First-principles data

r²SCAN run on Cu5Ag (Pmmm) finished: Vzz at the Ag nucleus = 2.38 ×10²¹ V/m², (Vxx − Vyy)/Vzz at the Ag site = 0.30
r²SCAN run on hexagonal NbMgB4 (P6/mmm, hexagonal) finished: abs. cross section per particle volume (small sphere in water, 400–700 nm) = 15 μm²/μm³, abs. cross section per particle volume (small sphere in water, 700–1350 nm) = 7.1 μm²/μm³
r2SCAN+rVV10 shifted to the HSE06 gap run on HgRuF5 (C2/c) finished: zero-frequency electronic refractive index = 2.05, ε∞ = 4.20, n(589 nm) = 2.46, optical anisotropy Δn in the long-wavelength limit = 0.558, birefringence at a wavelength of 589 nm = 1.231, direct absorption edge (α = 1 μm⁻¹) = 1.91 eV
r²SCAN run on Sc4Zr9Zn11 (Cmmm) finished: volume = 18.9 Å³ per atom
r2SCAN+rVV10 run on monoclinic Ba6Sb2AsN (P2_1/c, monoclinic) finished: modulus of the arsenic nuclear quadrupole coupling e²Qq/h = 22.6 MHz, highest As NQR frequency = 11.9 MHz, Vzz at the N nucleus = 0.71 ×10²¹ V/m², (Vxx − Vyy)/Vzz at the N site = 0.45, modulus of the nitrogen nuclear quadrupole coupling e²Qq/h = 0.352 MHz, highest N NQR frequency = 0.303 MHz
r²SCAN run on tetragonal Ga2Cu4TiSc (P4/mmm, tetragonal) finished: average Sc Bader charge = 1.49 e, average Ti Bader charge = 1.36 e, average Cu Bader charge = -0.61 e, average Ga Bader charge = -0.20 e
r2SCAN+rVV10 run on monoclinic PtY6Te5 (C2/m, monoclinic) finished: ε2 at 0.5 eV excluding the intraband (Drude) term = 24, ε2 at 0.75 eV excluding the intraband (Drude) term = 18, ε2 at 1 eV excluding the intraband (Drude) term = 16, ε2 at 1.25 eV excluding the intraband (Drude) term = 13, ε2 at 1.5 eV excluding the intraband (Drude) term = 11, ε2 at 2 eV excluding the intraband (Drude) term = 6.1
r²SCAN run on tetragonal Sn4Pd15Sb (P4/mmm, tetragonal) finished: resistivity–mean free path product along the worst axis = 61.8 ×10⁻¹⁶ Ω m²
r²SCAN run on Ti2CrIr (P4/mmm) finished: average Bader volume per Ti atom = 9.7 Å^3, average Bader volume per Cr atom = 15.1 Å^3, average Bader volume per Ir atom = 23.3 Å^3
r²SCAN run on rhombohedral Zn16PdZr2 (R3m, rhombohedral) finished: heat of formation = -0.25 eV per atom
r²SCAN run on rhombohedral Cr3Mo3Si2 (R32, rhombohedral) finished: R(450 nm) = 60 %, R(550 nm) = 61 %, R(633 nm) = 62 %, R(650 nm) = 62 %
r²SCAN run on Ca2MnPt2 (Immm) finished: absolute local spin moment on Mn including SOC = 4.07 μ_B
r2SCAN+rVV10 run on cubic GaIn5Cl8 (F-43m, cubic) finished: average In Bader charge = 0.79 e, average Ga Bader charge = 1.64 e, average Cl Bader charge = -0.70 e
r²SCAN run on tetragonal NiNbHf2 (P4/mmm, tetragonal) finished: g(EF) = 0.90 per eV per atom
r2SCAN+rVV10 run on TbHoCl3 (C2/m) finished: hole effective mass along the a axis = 1.7 mₑ, hole effective mass along the b axis = 1.7 mₑ
r²SCAN run on orthorhombic Cu5Mg7Y (Imm2, orthorhombic) finished: unscreened plasma energy of the conduction electrons = 4.11 eV, unscreened plasma energy (minimum over polarisation directions) = 3.80 eV, first (lowest) plasmon energy = 11.93 eV, plasmonic quality factor −ε1/ε2 at 633 nm = 1.3, absorptance averaged over the solar spectrum in the opaque limit = 25 %, daylight transmission at 10 nm thickness = 35 %